Simulation summary

Calculations on B1 CsBr with DFT-PBEsol yield a mean atomic volume of 47 Å3/atom.